Calculated properties

Formula, Space group, Case, Theory, Remark, Result
lead zirconium titanium oxide Pb₂ZrTiO₆, No. 160, "F substitutional on O, on the 9b site with 1 Ti + 1 Zr neighbours at a mean 2.05 Å", r²SCAN, -, number of unpaired electrons per defect of charge +1 0.0; number of unpaired electrons per defect of charge 0 1
gas-phase reaction ZrCp2(NMe2)2 → ZrCp2H(NMe2) + MeN=CH2, -, -, ωB97M(2)//PBE0-D3(BJ), not checked against measurements, reaction enthalpy at 298 K 152.6 kJ mol⁻¹
beta-N₄Si₃, No. 176, "As substitutional on N, 6h N site, charge +2, As relaxed off the site, like an interstitial beside a vacancy", HSE, -, As self-force constant along the softest principal axis 9.8 eV/Å²; on-site force constant of As along the intermediate principal axis 9.9 eV/Å²; largest eigenvalue of the on-site force-constant matrix of As 17.0 eV/Å²
TiI* + H* → Ti* + HI* on an Al-terminated Al₃Ti(110) slab, -, -, harmonic transition-state theory on r2SCAN+rVV10//rev-vdW-DF2, the same calculation in rev-vdW-DF2 missed its lab check on barriers; a lower minimum lies just before the saddle, log10 of the forward reaction rate per site in s⁻¹ at unit coverages and 200 °C -11.8; log10 of the forward reaction rate per site in s⁻¹ at unit coverages and 300 °C -7.4; log10 of the forward reaction rate per site in s⁻¹ at unit coverages and 400 °C -4.3
amorphous indium zinc oxide with an atomic In:Zn ratio of 1:3, -, "Zn atom (bonded to 4 O at 1.99 to 2.01 Å), defect-free, quenched sample 2", r2SCAN with semicore states, such values missed their lab check; a learned potential made the glass, C_Q(⁶⁷Zn) -13.8 MHz
an O vacancy with added S near the interface of amorphous HfO2 on amorphous InGa3Zn2O8, -, 0.2 Å into the amorphous HfO2 from interface 1, HISS, one site in one model; includes a wider rearrangement of the stack; a lower structure may be missing; not checked against measurements, "passivation reaction energy (negative if exothermic) exchanging atoms with orthorhombic S8 (Fermi level at mid-gap of amorphous InGa3Zn2O8) -1.98 eV; E_pass for H₂S passivation with H₂ evolution, negative if exothermic, E_F = midgap of amorphous InGa₃Zn₂O₈ -1.48 eV"
CHCHO* dissociation into HCO* and CH* on W(110), -, -, harmonic transition-state theory on r2SCAN+rVV10//rev-vdW-DF2, the same calculation in rev-vdW-DF2 missed its lab check on barriers, "base-10 logarithm of the forward reaction rate constant in s⁻¹ at 200 °C 6.9; base-10 logarithm of the forward reaction rate constant in s⁻¹ at 300 °C 7.9; base-10 logarithm of the forward reaction rate constant in s⁻¹ at 400 °C 8.7; log10 k_b (s⁻¹ per site, unit coverages) at 300 °C -1.7"
single gas-phase pair of neutral Nb and Ru atoms, -, "lowest electronic state found, positive if the Ru end is positive", scalar-relativistic r2SCAN, -, electric dipole moment at an internuclear distance of 0.3 Å 0.31 D; electric dipole moment at an internuclear distance of 0.35 Å 2.00 D; electric dipole moment at an internuclear distance of 0.4 Å 0.52 D; electric dipole moment at an internuclear distance of 0.45 Å -0.28 D; electric dipole moment at an internuclear distance of 0.5 Å -1.84 D; electric dipole moment at an internuclear distance of 0.6 Å -2.88 D
MoCl* on Mo(110), -, -, r2SCAN+rVV10//rev-vdW-DF2, the same calculation in rev-vdW-DF2 missed its lab check, "formation energy (reference species: Mo(s), HCl(g), H₂(g)) -0.80 eV"
bare (010) surface of β-Ga₂O₃, -, "reaction Ga(tfac)3* + 3 H* (on O) → Ga vacancy holding 3 H + Ga(tfac)3(g) (tfac = trifluoroacetylacetonate) at a top Ga atom (originally bonded to 3 O), 1.37 nm² cell", r2SCAN+rVV10, "not checked against measurements; a state may be metastable; crowded by its periodic images; the surface is metastable, as it has a lower form", E_des of the etch product 4.25 eV
C, No. 227, "substitutional Er dopant, charge -1, no free-carrier scattering, 1e20 defects/cm³", r2SCAN + T-matrix and Boltzmann transport, this method missed its lab check on dopants that give free carriers, average inverse relaxation time for phonon-defect scattering at 4 THz (force-constant change ΔK only) 6.2 ns⁻¹; average inverse relaxation time for phonon-defect scattering at 6 THz (force-constant change ΔK only) 94 ns⁻¹; average inverse relaxation time for phonon-defect scattering at 8 THz (force-constant change ΔK only) 900 ns⁻¹; average inverse relaxation time for phonon-defect scattering at 12 THz (force-constant change ΔK only) 120 ns⁻¹; average inverse relaxation time for phonon-defect scattering at 16 THz (force-constant change ΔK only) 180 ns⁻¹; average inverse relaxation time for phonon-defect scattering at 24 THz (force-constant change ΔK only) 140 ns⁻¹
amorphous HfO2 with 6.7 OH per nm², -, "reaction C3H9Si* + H2O → C3H10OSi + H* at a full inhibitor layer of (dimethylamino)trimethylsilane (bound by SiMe3(NMe2) + H* → SiC3H9* + C2H7N; 2.5 per nm²), 1.19 nm² cell, gas at 10 Pa", transition-state theory on optB88-vdW//r2SCAN+rVV10, r2SCAN+rVV10 missed its lab check on layers' densities and losses; a higher saddle may lie on the way; one patch of a glass that a learned potential made; with estimated vibrations, "log10 of the net rate per site in s⁻¹ at 150 °C, ignoring competing reactions -9.7; log10 of the net rate per site in s⁻¹ at 250 °C, ignoring competing reactions -7.8; log10 of the net rate per site in s⁻¹ at 350 °C, ignoring competing reactions -6.4; log10 of the net rate per site in s⁻¹ at 450 °C, ignoring competing reactions -5.5"
bare Ge(100) in the p(2×2) buckled-dimer reconstruction, -, "surface Ge atom (bonded to 3 Ge, and to Cl of the adsorbate; 0.5 Å below the adsorbate-free surface's top heavy atom) beside reacted SiHCl3 (split into Cl2HSi (on Ge) and Cl (on Ge)), coverage 0.78 per nm²", r2SCAN ΔSCF on r2SCAN+rVV10 geometries, "its lab check passed, but had no case like this; a 3p hole stands in for the 3d one; other products may be lower", Ge 3d5/2 XPS peak position on a binding-energy scale zeroed at the adsorbate-free surface's vacuum level and calibrated with one measured line 34.29 eV; Ge 3d5/2 core-level shift with respect to the substrate line 0.49 eV; initial-state contribution to the substrate-referenced germanium 3d5/2 binding-energy shift 0.28 eV; screening component of the substrate-referenced germanium 3d5/2 binding-energy shift 0.21 eV
"H-transfer step from adsorbed CH₃CHNHCH₃ to the Ir(111) surface, CH₃CHNHCH₃* → CH₃CNHCH₃* + H*", -, -, rev-vdW-DF2, this method missed its lab check, "intrinsic activation energy of the surface step, from the adsorbed reactant 0.46 eV"
Cu, Fm-3m, V on Cu's site at the coherent twin boundary on (111), r²SCAN, -, vanadium Bader net charge at the nearest site to the fault plane 1.01 e; shortest interatomic distance from V at the site adjacent to the fault plane (closest site) 2.559 Å; Bader charge of V far from the fault 1.02 e; nearest-neighbor distance of V far from the fault 2.557 Å; relaxation volume Ω_rel in the bulk-like region distant from the fault 3.9 Å^3
attack of HF(aq) that breaks the Si–N bond of Si(NH₂)₃-NH₂ (a cluster representing silicon nitride), -, "3 further explicit waters, etchant at 1 mol/L, associative path", ωB97M-V/SMD//B3LYP-D4, this method missed its lab check; the change with temperature is unreliable; ωB97M-V's Si-N barriers are far below those from measured etch rates, Gibbs free energy barrier at 80 °C (largest rise from the reactants or any preceding minimum) 15.1 kJ mol⁻¹; base-10 logarithm of the per-bond Eyring rate in s⁻¹ at 80 °C and an etchant concentration of 1 mol L⁻¹ 10.6
formation of NH₂* and H* from NH₃* on the Ru(0001) slab with Cp preadsorbed at a surface density of 1.3 nm⁻², -, 1.59 nm² cell, optB88-vdW//rev-vdW-DF2, the same calculation in rev-vdW-DF2 missed its lab check on clean surfaces' barriers, "intrinsic activation energy of the surface step, from the adsorbed reactant 1.21 eV; reverse activation barrier from the separately adsorbed products 1.44 eV"
gaseous TiCl2(NH2)2, -, name: diamidodichlorotitanium, CCSD(T)//ωB97X-D3(BJ), not checked against measurements; a large triples correction, vertical photodetachment energy of the anion 1.93 eV
gas-phase dissociative electron attachment e⁻ + Si(tBu)Cl3 → Si(tBu)Cl2⁻ + Cl, -, -, B2GP-PLYP-D3(BJ)//ωB97X-D3(BJ), not checked against measurements, 0 K thermochemical threshold energy 2.56 eV
Ir interstitial in a-NbN, -, "relaxed from the largest voids, mean over sites", RPBE on r2SCAN geometries, not checked against measurements; a learned potential made the glass; the glass settled further at some sites, incorporation energy with respect to bulk Ir 0.81 eV
non-crystalline In–Ga–Zn oxide with [In]:[Ga]:[Zn] = 2:1:2, -, "O atom (bonded to 1 In, 1 Ga and 1 Zn; 1.82 Å from the defect) at an O vacancy holding two H (charge +2; as one H on metal and a hydroxyl; the missing O was bonded to 1 In, 1 Ga and 2 Zn; nearest metals Zn at 1.8 Å, Zn at 2.0 Å, Ga at 2.2 Å, In at 2.9 Å and Zn at 3.3 Å)", LAK on r2SCAN geometries, such values missed their lab check; a learned potential made the glass, ¹⁷O quadrupolar coupling constant C_Q 3.45 MHz
wurtzite GaN, P63mc, "interstitial Ru, net spin 1 μB at charge +1 and 0 μB at charge 0, in a metastable form at charge 0", r²SCAN, one charge is never the lowest (negative U); one charge would lose its carrier to a band, "total mass-weighted distortion ΔQ (+1/0) 6.90 amu^½ Å; max. atomic displacement, +1/0 0.47 Å"
non-crystalline In–Ga–Zn oxide with [In]:[Ga]:[Zn] = 4:2:3, -, "In atom (bonded to 6 O; 3.75 Å from the defect) at interstitial H (charge -1; as a hydroxyl; nearest metals Ga at 2.4 Å, Zn at 2.6 Å, Zn at 2.8 Å, In at 2.9 Å and Ga at 3.0 Å)", r²SCAN, "not checked against measurements; a learned potential made the glass; metals trap two of the electrons, and in HSE06 such forms are almost never as stable as charge +1; without the cell's charged background, about 0.2 eV higher per unit of positive charge; with the core hole its sign may differ", "initial-state ΔBE(In 1s) vs. the In mean in the defect-free film -0.10 eV; In 1s BE shift (initial state only, same atom, defective minus pristine) -0.36 eV"
gas-phase reaction AlBr2 → AlBr + Br, -, -, PBE0-D3(BJ), -, "reactant Al-Br distance to the leaving group 2.262 Å; summed Wiberg-Mayer bond order to the departing ligand 1.08; k_rel (relaxed force constant) of the bond undergoing dissociation 193 N/m; Σq_Bader over the atoms of the leaving ligand, reactant state -0.78 e; vertical bond dissociation energy, electronic energy only 259 kJ mol⁻¹"
"Cl in the Σ = 5 (210) symmetric tilt boundary of fcc Rh, tilt axis [001]", -, "substituting for Rh, 6.19 solute atoms per nm²", PBEsol + Landauer transport, the same calculation in r2SCAN missed its lab check on pure metals' clean boundaries; the solute changed the boundary's structure; the solute may have parted the grains, impurity-induced excess boundary resistance (resistance × area) 1.31 fΩ m²; ASR (area-specific resistance) 1.63 fΩ m²; mean electron reflectance 79.3 %; Landauer–Büttiker conductance per unit area 0.4858 ×10¹⁵ S/m²
SiGe (F-43m) with Sb replacing 0.926% of the Ge atoms (2.2×10²⁰ cm⁻³), -, "ordered alloy, periodic array of neutral dopants, at the undoped r2SCAN lattice, no spin-orbit coupling", r²SCAN, not checked against measurements, E_F − E_CBM of the pure host at equal electron concentration with a homogeneous compensating background charge 0.105 eV
non-crystalline In–Ga–Zn oxide with [In]:[Ga]:[Zn] = 3:2:1, -, "In atom (bonded to 6 O at 2.06 to 2.41 Å) (the higher in coupling of 2 such), defect-free, quenched sample 2", r2SCAN with semicore states, "such values missed their lab check, which had only other elements; a learned potential made the glass", ¹¹⁵In C_Q 289 MHz
gaseous IrH(Me-amd)Cl(CO), -, "Me-amd: N,N'-dimethylacetamidinate", ωB97X-D3(BJ), -, electric dipole magnitude 6.94 D
alpha-quartz O₂Si, No. 154, "defect pair of a B substitutional on Si and a B substitutional on Si, charge -1, spin 1/2, about C1 symmetry, nucleus: Si with 4 O at 1.60 to 1.63 Å, 3.81 Å from the atom with the most spin", HSE, the isotropic part lacks core polarization, Si-29 contact hyperfine constant -1.73 MHz; axial component b of the ²⁹Si hyperfine tensor (A∥ = a + 2b) -0.57 MHz
Σ7 (321) symmetric tilt boundary about [-111] in CsCl-type NiAl with nickel in place of aluminum, -, 1.09 solute atoms per nm², PBEsol + Landauer transport, the same calculation in r2SCAN missed its lab check on pure metals' clean boundaries; may not be converged; the boundary changed form in its last relaxation, impurity-induced excess boundary resistance (resistance × area) 0.035 fΩ m²; ASR (area-specific resistance) 0.744 fΩ m²; mean electron reflectance 43.8 %; Landauer–Büttiker conductance per unit area 0.5888 ×10¹⁵ S/m²
amorphous Ga-Zn oxide (Ga:Zn = 5:1), -, "O atom (bonded to 2 Ga and 1 Zn; 2.78 Å from the defect) at an O vacancy holding one H (charge -1; as H on metal; the missing O was bonded to 2 Ga and 2 Zn; nearest metals Ga at 1.4 Å, Ga at 1.7 Å, Ga at 2.1 Å, Ga at 3.0 Å and Ga at 3.6 Å)", HSE06 on r2SCAN geometries, "such values missed their lab check; a learned potential made the glass; metals trap two of the electrons, and in HSE06 such forms are almost never as stable as charge +1", ¹⁷O quadrupolar coupling constant C_Q 4.16 MHz
cubic BaNbO₃, -, r2SCAN structure, LAK, -, ballistic conductance per unit area across the (001) plane 0.437 ×10¹⁵ S/m²; ballistic conductance per unit area across the (110) plane 0.500 ×10¹⁵ S/m²; ballistic conductance per unit area across the (111) plane 0.513 ×10¹⁵ S/m²